DFT results

When hexagonal LaPtTe in P6̄m2, no. 187 is calculated with PET-OMat-S (machine-learned potential), the single-crystal elastic constant C44 is 31.76 GPa, the isotropic Poisson ratio (VRH) is 0.349, the polycrystalline longitudinal sound velocity is 3.486 km s⁻¹, the transverse sound velocity v_t of the polycrystalline aggregate is 1.679 km s⁻¹ and the Debye characteristic temperature from elastic data is 190.3 K.
When monoclinic Sc₂GaZr₃N₆ in C2/m, no. 12 is calculated with MACE-MPA-0 (machine-learned potential), the average volume per atom is 11.6 Å³/atom.
We ran DFT (PBEsol) on Na2ZnSnTe4 in I-4 and found that its harmonic mean of the directional hole effective masses is 0.386 m_e, its isotropic shear modulus μ (Hill approximation) is 4.59 GPa, its Young's modulus E in the Hill approximation is 12.75 GPa, its single-crystal elastic constant C11 is 40.17 GPa and its single-crystal elastic constant C12 is 20.64 GPa.
In experiments on Ga0.25Al0.75As (alloy, F-43m), the smallest direct gap is 2.42 eV (300 K, Schottky barrier photoresponse). When GaAl3As4 in P3m1 is calculated with RS-DDH, the computed direct band gap is 1.849 eV.
We ran DFT (PBEsol) on tetragonal SrBe₂PAs in I4mm, no. 107 and found that its single-crystal elastic constant C13 is 36.59 GPa, its single-crystal elastic constant C33 is 122.8 GPa, its single-crystal elastic constant C44 is 24.91 GPa, its isotropic Poisson ratio (VRH) is 0.275, its polycrystalline longitudinal sound velocity is 5.431 km s⁻¹ and its transverse sound velocity v_t of the polycrystalline aggregate is 3.026 km s⁻¹.
We ran hybrid DFT (HSE06) on monoclinic ScSbSe₃ in P2₁/m, no. 11 and found that its computed band-gap energy is 1.07 eV.
When monoclinic MgBeSe₂ in Cm, no. 8 is calculated with LAK, the computed direct band gap is 3.886 eV.
When In4Al4NAs7 in R3m (at 3 GPa) is calculated with MACE-MPA-0+D3(BJ) (machine-learned potential) (remark: without LO-TO splitting), the top zone-centre optical mode is 697 cm-1.
We ran DFT (r2SCAN) on rhombohedral CdHfN₂ in R3̄m, no. 166 (biaxial ε_∥ = +0.8%, (0001) plane) and found that its strain-induced change in total energy is 2.267 meV per atom and its mean in-plane stress σ_∥ (positive = tensile) is 3.543 GPa.
When Ga2Al2As3Sb in Amm2 is calculated with PET-MAD-S 1.6 (machine-learned potential), the isotropic shear modulus μ (Hill approximation) is 36.25 GPa, the Young's modulus E in the Hill approximation is 91.26 GPa, the isotropic Poisson ratio (VRH) is 0.259, the Vickers hardness (empirical model) is 5.473 GPa, the polycrystalline longitudinal sound velocity is 4.926 km s⁻¹ and the transverse sound velocity v_t of the polycrystalline aggregate is 2.810 km s⁻¹.
As measured, MnCo2Ge (L21, Fm-3m) at ambient pressure has an ordered moment of 3.6 μB (for Mn). When Heusler MnCo₂Ge (under an applied pressure of 5 GPa) is calculated with MS2, the DOS within ~0.2 eV of E_F is 0.332 states/eV per atom, the average electron speed at the Fermi level is 4.814 10⁵ m/s, the spin polarization near E_F is 99.83 % and the highest spin moment of any atom is 3.070 μB.
When trigonal Ba₃HfZr₂O₉ in P3̄m1, no. 164 ([0001]–[112̄0] shear strain: +1.12%) is calculated with evGW0@r2SCAN, the computed direct band gap is 5.274 eV.
We ran SevenNet-l3i5 (machine-learned potential) on InTl2 in I4/mmm and found that its min. optical phonon freq. at Γ (imag. as negative) is 23.33 cm-1.
When trigonal Ba₂SrCaTa₂O₉ in P3̄m1, no. 164 is calculated with DFT (PBEsol), the incompressibility is 135 GPa.
When tetragonal CaCu₂GaAl in I4̄m2, no. 119 is calculated with PET-OMAD-S (machine-learned potential), the incompressibility is 74 GPa.
We ran r2SCAN+rVV10+SOC on rhombohedral GeAs₂Te₄ in R3̄m, no. 166 (under uniaxial strain of -2.4% in the [11̄00] direction) and found that its computed direct band gap is 0.312 eV.